Simulation summary

(cyclopentadienyl)trimethoxohafnium adsorbed on a full inhibitor layer of butanethiol (bound by BuSH → C4H9* + S* + ½ H2; 2.7 per nm²), less one molecule per cell, on clean (110) facet of W (simulation cell cross-section 1.48 nm²) was studied in transition-state theory on rev-vdW-DF2//r²SCAN+rVV10 (remark: not checked against measurements; with estimated vibrations), where its molecular desorption activation energy from the local Arrhenius slope at 250 °C equals 0.77 eV, its common logarithm of k_des in s⁻¹ for the molecularly adsorbed species leaving intact at 150 °C equals 9.1, its common logarithm of k_des in s⁻¹ for the molecularly adsorbed species leaving intact at 250 °C equals 10.9 and its common logarithm of k_des in s⁻¹ for the molecularly adsorbed species leaving intact at 350 °C equals 12.1. Within transition-state theory on optB88-vdW//r²SCAN+rVV10, diethyl disulfide adsorbed on a-Si₃N₄ slab terminated by NH₂ (4.3 nm⁻²) and NH (4.3 nm⁻²) (simulation cell cross-section 1.16 nm²) (remark: not checked against measurements; one patch of a glass that a learned potential made; the slab has a lower form) is found to have a molecular desorption activation energy from the local Arrhenius slope at 250 °C of 0.76 eV, a common logarithm of k_des in s⁻¹ for the molecularly adsorbed species leaving intact at 150 °C of 7.9, a common logarithm of k_des in s⁻¹ for the molecularly adsorbed species leaving intact at 250 °C of 9.7, a common logarithm of k_des in s⁻¹ for the molecularly adsorbed species leaving intact at 350 °C of 10.9 and a common logarithm of k_des in s⁻¹ for the molecularly adsorbed species leaving intact at 450 °C of 11.7. Within transition-state theory on optB88-vdW//r²SCAN+rVV10, aniline adsorbed on bare Cu(110) (1.08 nm² cell) (remark: not checked against measurements) is found to have a molecular desorption activation energy from the local Arrhenius slope at 250 °C of 1.15 eV, a common logarithm of k_des in s⁻¹ for the molecularly adsorbed species leaving intact at 150 °C of 4.2, a common logarithm of k_des in s⁻¹ for the molecularly adsorbed species leaving intact at 250 °C of 6.9, a common logarithm of k_des in s⁻¹ for the molecularly adsorbed species leaving intact at 350 °C of 8.7 and a common logarithm of k_des in s⁻¹ for the molecularly adsorbed species leaving intact at 450 °C of 9.9. Tricarbonyl(trimethylenemethane)ruthenium adsorbed on a full inhibitor layer of (dimethylamino)trimethylsilane (bound by SiMe3(NMe2) + H* → SiC3H9* + C2H7N; 3.4 per nm²), less one molecule per cell, on amorphous InGaZnO4 with 6.9 OH per nm² (1.16 nm² cell) was studied in transition-state theory on optB88-vdW//r²SCAN+rVV10 (remark: not checked against measurements; one patch of a glass that a learned potential made; the slab has a lower form; with estimated vibrations), where its molecular desorption activation energy from the local Arrhenius slope at 250 °C equals 0.65 eV, its common logarithm of k_des in s⁻¹ for the molecularly adsorbed species leaving intact at 150 °C equals 9.8, its common logarithm of k_des in s⁻¹ for the molecularly adsorbed species leaving intact at 250 °C equals 11.3 and its common logarithm of k_des in s⁻¹ for the molecularly adsorbed species leaving intact at 350 °C equals 12.3. Trichloro(cyclopentadienyl)hafnium adsorbed on a-Al₂O₃ (7.2 OH/nm²) (simulation cell cross-section 1.11 nm²) was studied in transition-state theory on ωB97M-V//r²SCAN+rVV10 (remark: not checked against measurements; includes a surface proton's move; one patch of a glass that a learned potential made; the slab has a lower form), where its molecular desorption activation energy from the local Arrhenius slope at 250 °C equals 1.91 eV, its common logarithm of k_des in s⁻¹ for the molecularly adsorbed species leaving intact at 150 °C equals -3.8, its common logarithm of k_des in s⁻¹ for the molecularly adsorbed species leaving intact at 250 °C equals 0.6, its common logarithm of k_des in s⁻¹ for the molecularly adsorbed species leaving intact at 350 °C equals 3.5 and its common logarithm of k_des in s⁻¹ for the molecularly adsorbed species leaving intact at 450 °C equals 5.6. Hf(NO3)4 adsorbed on a-SiO₂ (4.1 OH/nm²) (simulation cell cross-section 1.45 nm²) was studied in transition-state theory on r²SCAN+rVV10 (remark: not checked against measurements; one patch of a glass that a learned potential made; the slab has a lower form), where its molecular desorption activation energy from the local Arrhenius slope at 250 °C equals 1.48 eV, its log10 of the prefactor of molecular desorption in s⁻¹ at 250 °C equals 20.7, its common logarithm of k_des in s⁻¹ for the molecularly adsorbed species leaving intact at 150 °C equals 3.1, its common logarithm of k_des in s⁻¹ for the molecularly adsorbed species leaving intact at 250 °C equals 6.4, its common logarithm of k_des in s⁻¹ for the molecularly adsorbed species leaving intact at 350 °C equals 8.7 and its common logarithm of k_des in s⁻¹ for the molecularly adsorbed species leaving intact at 450 °C equals 10.3. (cyclopentadienyl)tris(dimethylamido)hafnium adsorbed on a full inhibitor layer of diethyl sulfide (bound by Et2S → C2H5S* + C2H5*; 2.5 per nm²) on clean (0001) facet of Ru (simulation cell cross-section 1.57 nm²) was studied in transition-state theory on rev-vdW-DF2//r²SCAN+rVV10 (remark: not checked against measurements; with estimated vibrations), where its molecular desorption activation energy from the local Arrhenius slope at 250 °C equals 0.66 eV, its common logarithm of k_des in s⁻¹ for the molecularly adsorbed species leaving intact at 150 °C equals 11.2 and its common logarithm of k_des in s⁻¹ for the molecularly adsorbed species leaving intact at 250 °C equals 12.7. Within transition-state theory on HSE06-D3(BJ)//r²SCAN+rVV10, aniline adsorbed on NH₂/OH/NH-terminated amorphous Si₂N₂O (1.7, 3.4 and 3.4 groups/nm², respectively) (simulation cell cross-section 1.18 nm²) (remark: not checked against measurements; one patch of a glass that a learned potential made; the slab has a lower form) is found to have a molecular desorption activation energy from the local Arrhenius slope at 250 °C of 0.79 eV, a common logarithm of k_des in s⁻¹ for the molecularly adsorbed species leaving intact at 150 °C of 7.7, a common logarithm of k_des in s⁻¹ for the molecularly adsorbed species leaving intact at 250 °C of 9.5, a common logarithm of k_des in s⁻¹ for the molecularly adsorbed species leaving intact at 350 °C of 10.8 and a common logarithm of k_des in s⁻¹ for the molecularly adsorbed species leaving intact at 450 °C of 11.6. Within transition-state theory on r²SCAN+rVV10, dichlorobis(cyclopentadienyl)hafnium adsorbed on a-TiO₂ (4.1 OH/nm²) (simulation cell cross-section 1.46 nm²) (remark: not checked against measurements; one patch of a glass that a learned potential made) is found to have a molecular desorption activation energy from the local Arrhenius slope at 250 °C of 1.28 eV, a log10 of the prefactor of molecular desorption in s⁻¹ at 250 °C of 18.9, a common logarithm of k_des in s⁻¹ for the molecularly adsorbed species leaving intact at 150 °C of 3.6, a common logarithm of k_des in s⁻¹ for the molecularly adsorbed species leaving intact at 250 °C of 6.5, a common logarithm of k_des in s⁻¹ for the molecularly adsorbed species leaving intact at 350 °C of 8.5 and a common logarithm of k_des in s⁻¹ for the molecularly adsorbed species leaving intact at 450 °C of 9.9. Mo(CO)6 adsorbed on a full inhibitor layer of bis(dimethylamino)dimethylsilane (bound by SiMe2(NMe2)2 → SiC6H17N2* + ½ H2; 2.0 per nm²) on bare Mo(110) (1.54 nm² cell) was studied in transition-state theory on r²SCAN+rVV10 (remark: not checked against measurements; with estimated vibrations), where its molecular desorption activation energy from the local Arrhenius slope at 250 °C equals 0.40 eV, its log10 of the prefactor of molecular desorption in s⁻¹ at 250 °C equals 16.4, its common logarithm of k_des in s⁻¹ for the molecularly adsorbed species leaving intact at 150 °C equals 11.6 and its common logarithm of k_des in s⁻¹ for the molecularly adsorbed species leaving intact at 250 °C equals 12.6. RuO4 adsorbed on a full inhibitor layer of pyrrole (bound by pyrrole → C4H4N* + ½ H2; 3.9 per nm²) on pristine (100) surface of TiN (simulation cell cross-section 1.78 nm²) was studied in transition-state theory on rev-vdW-DF2//r²SCAN+rVV10 (remark: not checked against measurements; the inhibitors move aside, over an unknown barrier; with estimated vibrations), where its molecular desorption activation energy from the local Arrhenius slope at 250 °C equals 4.38 eV, its common logarithm of k_des in s⁻¹ for the molecularly adsorbed species leaving intact at 150 °C equals -34.4, its common logarithm of k_des in s⁻¹ for the molecularly adsorbed species leaving intact at 250 °C equals -24.4 and its common logarithm of k_des in s⁻¹ for the molecularly adsorbed species leaving intact at 350 °C equals -17.6. Methoxo(methyl)bis(methylcyclopentadienyl)hafnium adsorbed on a full inhibitor layer of butylphosphonic acid (bound by BuPO3H2 + OH* → PC4H10O3* + H2O; 3.3 per nm²) on amorphous HfO2 with 6.7 OH per nm² (1.19 nm² cell) was studied in transition-state theory on r²SCAN+rVV10 (remark: not checked against measurements; one patch of a glass that a learned potential made; with estimated vibrations), where its molecular desorption activation energy from the local Arrhenius slope at 250 °C equals 0.80 eV, its log10 of the prefactor of molecular desorption in s⁻¹ at 250 °C equals 18.8, its common logarithm of k_des in s⁻¹ for the molecularly adsorbed species leaving intact at 150 °C equals 9.2, its common logarithm of k_des in s⁻¹ for the molecularly adsorbed species leaving intact at 250 °C equals 11.1 and its common logarithm of k_des in s⁻¹ for the molecularly adsorbed species leaving intact at 350 °C equals 12.3.